1. CsRb2At3 (space group P-3m1): rSCAN mean electron effective mass 0.29 electron masses
2. LiHgSeI (space group R3m, no. 160): PBEsol+D3 formation energy -0.79 eV per atom
3. AgHg2InSeS3 (space group Cm): HISS+SOC computed band gap 1.06 eV
4. Mg$_{2}$CdN$_{2}$ (space group I4/mmm, no. 139): HSE06 hybrid DFT formation energy -0.25 eV per atom
5. H$_{2}$Cd$_{2}$O$_{3}$ (space group P-3m1, no. 164): rVV10 computed band gap 0.55 eV
6. Y$_{6}$ZnAg (space group I4/mmm, no. 139): DFT (PBEsol) density of states within about 0.4 eV of the Fermi level 1.296 states/eV per atom, shear modulus (Hill average) 27.95 GPa, Young's modulus (Hill average) 70.78 GPa, highest zone-centre vibration of the computed cell 150.6 cm⁻¹, energy of mixing from Y3Zn and Y3Ag in the P4/mmm structure 1.233 meV/atom, Poisson's ratio (Hill average) 0.266
7. Lu$_{2}$ZrN$_{3}$ (space group P-3m1, no. 164): HSE06 hybrid DFT density of states within about 0.4 eV of the Fermi level 0.147 states/eV per atom
8. MgScCu$_{2}$ (space group Fm-3m, no. 225): r2SCAN-L density of states within about 0.2 eV of the Fermi level 0.666 states/eV per atom, mean Fermi velocity 5.041 10⁵ m/s
9. Hf$_{3}$ZrV$_{2}$N$_{6}$ (space group P-6m2, no. 187): MS-PBEl formation energy -1.30 eV per atom
10. CaHe$_{2}$HfF$_{6}$ (space group Fm-3m, no. 225): DFT (PBEsol) shear modulus (Hill average) 24.69 GPa, Young's modulus (Hill average) 65.13 GPa, elastic constant C11 154.8 GPa, elastic constant C12 12.60 GPa, elastic constant C44 9.85 GPa
11. Sn$_{4}$PbS$_{2}$Se$_{3}$ (space group Imm2, no. 44), under 3 GPa: DFT-LDA volume 23.8 Å³ per atom
12. CaInAsO (space group P6$_{3}$mc, no. 186): DFT (PBEsol) elastic constant C13 36.55 GPa, elastic constant C33 82.01 GPa, elastic constant C44 27.07 GPa, Poisson's ratio (Hill average) 0.284, longitudinal speed of sound in a polycrystal 4.523 km/s, transverse speed of sound in a polycrystal 2.484 km/s
13. Cd$_{3}$Pb$_{2}$STe$_{4}$ (space group R3m, no. 160): HSE06 hybrid DFT computed band gap 1.17 eV
14. HfTi$_{4}$ZrN$_{6}$ (space group P4/mmm, no. 123): HISS density of states within about 0.4 eV of the Fermi level 0.289 states/eV per atom
15. KBaAs (space group F-43m, no. 216): DFT (PBEsol) Poisson's ratio (Hill average) 0.296, longitudinal speed of sound in a polycrystal 3.290 km/s, transverse speed of sound in a polycrystal 1.771 km/s, elastic Debye temperature 174.7 K
16. Mo$_{2}$RhAl$_{9}$ (space group P312, no. 149): PET-MAD-S 1.6 (machine-learned potential) formation energy -0.31 eV per atom